Computed values

LAK gives a freestanding sheet of BiCl₄Li a theoretical smallest direct gap of 3.671 eV.